Computed values

According to r²SCAN+rVV10, the reaction Mo(NtBu)2(NMe2)* + H2 → MoH(NtBu)2* + HNMe2 on hydroxylated monoclinic ZrO2(-111), with 4.5 bridging OH per nm², carrying the product of O-H* + Mo(NtBu)2(NMe2)2 → O-Mo(NtBu)2(NMe2)* + HNMe2 (1.33 nm² cell) has a zero-point correction to the transition-state energy (relative to the separated reactants) of 0.14 eV.
According to r²SCAN+rVV10, the reaction C4H11O3Si* + H2O → Si(nBu)(OH)3 + OH* at a full inhibitor layer of butyltrihydroxysilane (bound by Si(nBu)(OH)3 + OH* → SiC4H11O3* + H2O; 4.2 per nm²) on non-crystalline HfO2 with 6.7 surface OH groups per square nanometer (cell footprint 1.19 nm²) (remark: one patch of a glass that a learned potential made; the reference surface relaxed to a lower form) has a zero-point correction to the transition-state energy (relative to the separated reactants) of 0.03 eV.
At the r²SCAN+rVV10 level, the reaction C8H20NSi* + H2O → SiMe2(nBu)(NMe2) + OH* at a full inhibitor layer of butyl(dimethylamino)dimethylsilane (bound by SiMe2(nBu)(NMe2) → SiC8H20N* + ½ H2; 1.3 per nm²) on clean Cu(111) surface (cell footprint 1.48 nm²) shows a zero-point correction to the transition-state energy (relative to the separated reactants) of -0.03 eV.
According to r²SCAN+rVV10, the reaction RuCpEt(CO)2 → C9H9O2Ru* + H* (by C-H scission; RuCpEt(CO)2 = dicarbonyl(cyclopentadienyl)(ethyl)ruthenium) on bare C54 TiSi2(001) surface (cell footprint 1.57 nm²) (remark: the slab has a lower form) has a zero-point correction to the transition-state energy (relative to the separated reactants) of -0.17 eV.